compound; space group; method; transverse speed of sound in a polycrystal [km/s]; elastic Debye temperature [K]
Fe2MoNi2; #12; PET-OMat-S (machine-learned potential); 2.733; 398.7